## Mn$_{2}$Co$_{4}$AlGe [P4/mmm]
PET-OMat-S (machine-learned potential) results
remark: without LO-TO splitting
highest zone-center phonon: 361 cm⁻¹

## CoCu$_{2}$AuIn$_{2}$ [P$\bar{4}$m2]
DFT (PBEsol) results
volume: 16 Å³ per atom

## Sr2Mg2SiGe [Ima2]
PET-OMAD-S (machine-learned potential) results
bulk modulus: 41 GPa

## Pt$_{10}$FeNi [P2/m]
EAM (force field) results
remark: not the ground state
lowest optical phonon at the zone centre (negative if imaginary): -47.63 cm⁻¹

## Cu$_{2}$HgPbSe$_{2}$Te$_{2}$ [C2], -1% uniaxial deformation along [001]
PET-MAD-S 1.6 (machine-learned potential) results
volume: 28 Å³ per atom

## Rb$_{2}$SnSe$_{2}$O$_{8}$ [R$\bar{3}$m]
hybrid DFT (HSE06) results
volume: 17 Å³ per atom

## ordered In$_{0.5}$Al$_{0.5}$Se [C2/c]
SevenNet-l3i5 (machine-learned potential) results
remark: doubtful: it relaxed to a cell whose proportions differ from the given one's by over 8%
bulk modulus: 14 GPa

## CsRbSn$_{2}$O$_{3}$ [R$\bar{3}$m]
DFT (PBEsol) results
median energy of the optical transitions: 4.374 eV

## C$_{4}$H$_{10}$NO$_{5}$Re [Pca2$_{1}$], under 1.5 GPa pressure
rVV10 results
remark: doubtful
hole mass (harmonic mean over directions): 5.696 m_e

## CClSb [I4mm]
MVS results
electron effective mass: 1.30 electron masses

## OsPt$_{6}$Ni [P4/mmm]
hybrid DFT (HSE06) results
magnetic moment: 0.4 μB per atom

## Cs2I6Th [Fm-3m, no. 225]
hybrid DFT (HSE06) results
remark: doubtful: it includes the strain energy of another functional's geometry
formation energy: -1.7 eV per atom

## Mn$_{5}$C$_{3}$ [I4/mcm], in the Mn$_{5}$B$_{3}$ lattice
PBEsol+DMFT results
remark: doubtful: a control may not isolate what it is meant to, or may not be quite as described
largest lasting moment of a d shell in the paramagnet: 1.352 μB

## Hf$_{2}$VIn [P4/mmm]
N12 results
elastic constant C13: 101.7 GPa
elastic constant C33: 141.7 GPa
elastic constant C44: 84.12 GPa
Poisson's ratio (Hill average): 0.308
longitudinal speed of sound in a polycrystal: 4.131 km/s
transverse speed of sound in a polycrystal: 2.177 km/s

## SnSe, isolated sheet, in-plane ε$_{xx}$ = ε$_{yy}$ = +6%
DFT-LDA results
ionization energy: 5.2 eV

## Sc$_{6}$SiC [P2/m]
MACE-MPA-0 (machine-learned potential) results
remark: without LO-TO splitting
highest zone-center phonon: 416 cm⁻¹